Calculated properties

Compound & Symmetry & Method & Energy of formation [eV/atom] \\
\hline
ordered Hf0.5Ti0.5Ge & No. 65 & PET-MAD-S 1.6 (machine-learned potential) & -0.45 \\
ordered Hf0.75Zr0.25O2 & No. 65 & DFT (r2SCAN) & -3.82 \\